Calculated properties

We ran r²SCAN on a Ga atom (bonded to 4 O; 3.65 Å from the defect) at an O vacancy holding one H (charge -1; as H on metal; the missing O was bonded to 2 In, 1 Ga and 1 Zn; nearest metals In at 1.9 Å, Ga at 1.9 Å, Zn at 2.0 Å, In at 2.7 Å and Ga at 3.6 Å) in InGaZnO4 quenched into the amorphous state at 270 K ps⁻¹ (remark: not checked against measurements; a learned potential made the glass; it may ionize in a larger cell; metals trap two of the electrons, and in HSE06 such forms are almost never as stable as charge +1; without the cell's charged background, about 0.2 eV higher per unit of positive charge; with the core hole its sign may differ) and found that its initial-state Ga 1s binding-energy shift (relative to its element's mean in the defect-free film) is -0.51 eV and its initial-state Ga 1s binding-energy shift (relative to the same atom without the defect) is -0.08 eV.
We ran scalar-relativistic r²SCAN on the isolated neutral V–Rh diatomic system (lowest electronic state identified) and found that its highest occupied orbital energy (0.25 Å apart) is -4.39 eV, its highest occupied orbital energy (0.3 Å apart) is -7.58 eV, its highest occupied orbital energy (0.35 Å apart) is -6.70 eV, its highest occupied orbital energy (0.4 Å apart) is -5.44 eV, its highest occupied orbital energy (0.45 Å apart) is -2.94 eV and its highest occupied orbital energy (0.5 Å apart) is -3.04 eV.
When the etch step (*N)2(*NH)Si(OCH3) + HF(g) + H2O(g) → (*N)2(*NH)SiF + CH3OH(g) + H2O(g) (HF replacing OCH3, with H2O as the proton's relay) on (0001) surface of β-Si3N4 terminated by NH2 (6.0 nm⁻²) and NH (6.0 nm⁻²) (A_cell = 1.50 nm²) is calculated with r²SCAN+rVV10 (remark: this method missed its lab check on barriers; a lower path may exist), the activation barrier (from the adsorbed state) is 1.65 eV, the transition-state energy (relative to the separated reactants) is 0.30 eV and the reverse barrier (from the adsorbed products) is 1.78 eV.
We ran r²SCAN ΔSCF on r²SCAN+rVV10 geometries on a C atom (in C9H15Pt; bonded to H, 2 C and Pt, and to Ru of the surface; C-C 1.46 to 1.48 Å, C-Pt 2.41 Å, C-surface Ru 2.32 Å; one of 2 alike) of the adsorbed product of the step Pt(MeCp)Me3 → C9H15Pt* + H* (Pt(MeCp)Me3 dissociates at a C-H bond of the ring's methyl) on bare Ru(0001) (coverage 0.99 per nm²) (remark: not checked against measurements; the product may have lower forms) and found that its core-level C 1s binding-energy shift (relative to C bonded to H, 2 C and Pt in gaseous Pt(MeCp)Me3, 1.43, 1.43 and 2.33 Å from its heavy neighbours, after adding the adsorbate-free surface's work function) is 0.08 eV, its initial-state part of the C 1s shift (relative to C bonded to H, 2 C and Pt in gaseous Pt(MeCp)Me3, 1.43, 1.43 and 2.33 Å from its heavy neighbours, after adding the adsorbate-free surface's work function) is 2.45 eV and its final-state (screening) part of the C 1s shift (relative to C bonded to H, 2 C and Pt in gaseous Pt(MeCp)Me3, 1.43, 1.43 and 2.33 Å from its heavy neighbours, after adding the adsorbate-free surface's work function) is -2.37 eV.
We ran transition-state theory on rev-vdW-DF2//r²SCAN+rVV10 on the reaction [C4H9O3P]H* + HfCl4 → [C4H9O3P]HfCl3* + HCl at a full inhibitor layer of butylphosphonic acid (bound by BuPO3H2 + OH* → PC4H10O3* + H2O; 3.4 per nm²), less one molecule per cell, on a-SiO2 slab with 4.1 surface OH per nm² (1.45 nm² surface unit cell, gas-phase pressure of 10 Pa) (remark: not checked against measurements; from a constrained structure, not a true saddle; one patch of a glass that a learned potential made; the constraint may raise the top; the products lie above the transition state; the separated products may be too high; the slab has a lower form; with estimated vibrations) and found that its log10 of the net rate per site in s⁻¹, ignoring competing reactions (150 °C) is 3.5, its log10 of the net rate per site in s⁻¹, ignoring competing reactions (250 °C) is 4.1 and its log10 of the net rate per site in s⁻¹, ignoring competing reactions (350 °C) is 4.1.
When the reaction P-O + H2O → P-OH + H-O of one molecule with one P-O bond in phosphorus-doped oxide (PSG) with 1 P per 8 Si (Si32P4O74 cell) (averaged over 3 representative bonds) is calculated with PBE0-D3(BJ) on r²SCAN+rVV10 geometries (remark: barely checked against measurements; the glass is a bond-switching model; probably about 0.2 eV too low, to judge by coupled cluster on molecules; the H passes by way of another atom; at some sites a higher saddle may lie on the way; at some sites it includes the molecule's move from another atom, where it may react more easily), the activation barrier (from the molecule's lowest state beside the bond) is 1.80 eV.
We ran HSE06 on r²SCAN geometries on a Ga atom (bonded to 4 O; 2.16 Å from the defect) at an O vacancy (charge +2; the missing O was bonded to 1 In and 2 Ga; nearest metals Ga at 2.2 Å, In at 2.6 Å, Ga at 3.0 Å, Zn at 3.4 Å and In at 3.5 Å) in amorphous indium gallium zinc oxide with an atomic ratio of In:Ga:Zn = 1:3:2 (remark: such values missed their lab check; a learned potential made the glass; includes a lasting rearrangement of the glass) and found that its quadrupole coupling C_Q of ⁷¹Ga is 14.2 MHz.
We ran LDA on anatase TiO2 with 3 Ge for Ti in 8 formula units (one quasi-random cell, stress-free, space group P2, the ideal anatase cell's axes a ≤ b) (remark: not checked against measurements; includes local shifts around the defects) and found that its mean polar displacement of Ti along a is 0.003 Å, its mean polar displacement of Ti along b is 0.003 Å, its mean polar displacement of Ti along c is 0.000 Å and its ionic polarization from formal charges is 0.1 μC/cm².
When a Ga dangling bond with two As and one O back-bond near the Al2O3/Ga-terminated GaAs(001) interface (0.8 Å into the GaAs from interface 1, the upper cation-terminated (001) face of GaAs against Al2O3, total charge 0, reaction: Ga• + H2O → Ga-OH + H) is calculated with r²SCAN + harmonic transition-state theory (remark: one path at one site in one model; the released atom ends up bonded, not free; an end point may not be fully relaxed; the products have a lower arrangement; only H's modes are counted, with one too many at the saddle; no tunnelling; not checked against measurements), the kinetic isotope effect on the reverse rate, hydrogen over deuterium (at 125 °C) is 0.9 and the kinetic isotope effect on the reverse rate, hydrogen over deuterium (at 400 °C) is 0.9.
We ran r²SCAN+rVV10 on wurtzite AlN co-doped with B (8.33% of cation sites) and La (8.33% of cation sites) (fully relaxed, single Al40B4La4N48 SQS) (remark: this method missed its lab check) and found that its optical permittivity perpendicular to c is 4.81 and its optical permittivity along c is 4.87.
We ran HSE06 (partly with r²SCAN force constants) + T-matrix on Cu on B's site in zinc-blende BN (charge -2) (remark: not checked against measurements; the defect's scattering is probably a little low; a weak resonance can come from the cell's size; from a small supercell, whose images affect the defect strongly) and found that its resonant phonon-scattering frequency is 6.4 THz.
When a slab model of the orthorhombic Pca21 HfO2 (101) surface (free-standing, 12 cation layers) (bare slab, polar direction along c) is calculated with LDA on r²SCAN+rVV10 geometries (remark: not checked against measurements; includes the effect of the field from its faces' net charge; it may have no barrier to the lower form; only metastable), the excess energy per surface area (mean of both faces, relative to the crystal) is 2.362 J/m² and the energy relative to the bulk monoclinic (P21/c) phase is 495.7 meV per cation.
We ran optB88-vdW//rev-vdW-DF2 on AlClF2 on Al-terminated RuAl(100) (remark: the same calculation in rev-vdW-DF2 missed its lab check on binding energies) and found that its harmonic free energy of adsorption at 10 Pa (200 °C) is -1.48 eV, its harmonic free energy of adsorption at 10 Pa (300 °C) is -1.21 eV and its harmonic free energy of adsorption at 10 Pa (400 °C) is -0.94 eV.
We ran rev-vdW-DF2 on W(CH2) adsorbed on W(110) and found that its shortest bond from adsorbate W to surface W is 2.46 Å, its shortest bond from adsorbate C to surface W is 2.23 Å, its shortest bond from adsorbate H to surface W is 2.04 Å, its W-C bond length within the adsorbate is 2.31 Å and its longest C-H bond length within the adsorbate is 1.17 Å.
We ran TASK on r²SCAN geometries on zinc-blende SiC (3C, F-43m) containing 7.6×10²⁰ As atoms/cm³ in place of 1.56% of the C atoms (periodically doped with neutral impurities, r2SCAN cell parameters from before doping, excluding SOC) (remark: not checked against measurements) and found that its dopant scattering potential for electrons (rms matrix element times cell volume, between states 1.44 Å⁻¹ apart and 0.00 eV from the band edge) is 120 eV Å³.
We ran CCSD(T)//ωB97X-D3(BJ) on the ionizing electron–WF2(NH2) collision in the gas phase that yields the WF2 cation, a neutral NH2 fragment and 2 free electrons (remark: not checked against measurements; a ground state's spin is unsure) and found that its thermochemical threshold energy at 0 K is 12.33 eV.
We ran PBEsol on HSE06 geometries on the gallium–vacancy pair (GaSi–VSi) in elemental silicon (Si) (charge -1, spin 1, about C3v symmetry, nucleus: Si with 3 Si at 2.37 Å, with the most spin, mean of 3 alike) (remark: the isotropic part lacks core polarization) and found that its isotropic ²⁹Si hyperfine coupling a is -191 MHz and its axial ²⁹Si hyperfine coupling b (A∥ = a + 2b) is -14.4 MHz.
When Si at the Σ5 (001) twist GB in fcc Rh (solute concentration at the boundary of 1 atom/0.72 nm²) is calculated with RPBE (remark: only its sign in r2SCAN was checked against measurements), the Rice-Wang change in the work of separation per solute atom (negative if embrittling) (solute left where the cleavage finds it) is 0.08 eV.
When an unsupported 8-cation-layer ZrO2 (100) slab cleaved from the tetragonal P42/nmc phase (5 adsorbed H2O per face per 37 Å² surface unit cell, indices based on a 3.6 × 3.6 × 5.2 Å unit cell) is calculated with one-shot HSE06 on r²SCAN+rVV10 orbitals and geometries (remark: not checked against measurements), the energy relative to the bulk monoclinic (P21/c) phase and free H2O at 0 K is -67.1 meV per cation and the energy of the crystal that it was cut from relative to the bulk monoclinic (P21/c) phase is 96.6 meV per cation.
We ran PBEsol (partly with r²SCAN force constants) + T-matrix and Boltzmann transport on potassium at the aluminum position (KAl) in α-aluminium oxide (charge state -2, off-center K, free-carrier scattering neglected, defect concentration 1×10²⁰ cm⁻³) (remark: the same calculation in r2SCAN missed its lab check on dopants that give free carriers; the defect's scattering is probably a little low) and found that its lattice thermal conductivity at 300 K (perpendicular to c) is 27.5 W/(m K) and its lattice thermal conductivity at 300 K (along c) is 27.5 W/(m K).
We ran PBEsol on MgO:Be (rock salt, 1 Be_Mg in 16 f.u.) ((001)-oriented film under 0% biaxial strain, space group R3m, pseudocubic axes with a ≤ b, single domain, 0 K, constant strain) (remark: not checked against measurements; r2SCAN+rVV10 misses the rise in permittivity seen in real (Be,Mg)O films) and found that its permittivity between fields of ±1 MV/cm (normal to the film) is 10.5, its polarization induced by 1 MV/cm (normal to the film) is 0.84 μC/cm² and its energy density stored at 1 MV/cm (normal to the film) is 0.42 J/cm³.
When the gas-phase ion-pair formation e⁻ + RuF(OH) → RuF⁺ + OH⁻ + e⁻ is calculated with B2GP-PLYP-D3(BJ)//ωB97X-D3(BJ) (remark: not checked against measurements), the thermochemical threshold energy at 0 K is 10.59 eV.
When [Ru(C3H4N2)(OH)(H2O)4]+ (solvent: water) (octahedral, singlet, ligand bound by 1 ring N, protonated at ring N; ligand, in any protonation state: pyrazole) is calculated with ωB97M-V/SMD//B3LYP-D4 with 12 explicit outer waters, the total intrinsic atomic orbital charge on the outer waters is 0.13 e.
We ran optB88-vdW//rev-vdW-DF2 on an adlayer of acac on Cu(111) (1.41 nm² cell, acac: acetylacetonate) (remark: not checked against measurements) and found that its mean formation energy per adsorbate (0.7 per nm², against CH4(g), H2O(g) and H2(g)) is 4.73 eV, its mean formation energy per adsorbate (1.4 per nm², against CH4(g), H2O(g) and H2(g)) is 4.64 eV, its mean formation energy per adsorbate (2.1 per nm², against CH4(g), H2O(g) and H2(g)) is 4.64 eV, its mean formation energy per adsorbate (2.8 per nm², against CH4(g), H2O(g) and H2(g)) is 4.64 eV, its mean formation energy per adsorbate (3.5 per nm², against CH4(g), H2O(g) and H2(g)) is 4.73 eV and its mean formation energy per adsorbate (4.3 per nm², against CH4(g), H2O(g) and H2(g)) is 4.90 eV.